{"formula": "clean Ru(0001)", "case": "inhibitor layer of trichloro(propyl)silane (bound by Si(nPr)Cl3 → SiC3H7Cl* + 2 Cl*), 1.57 nm² surface unit cell, packing density 0.6 molecules/nm²", "xc": "r²SCAN+rVV10", "remark": "the first product reacted further", "fractional coverage based on van der Waals radii": 0.35, "diameter of the largest gap in the layer [Å]": 7.1, "mean height of the topmost atoms of the molecules above the surface [Å]": 4.3}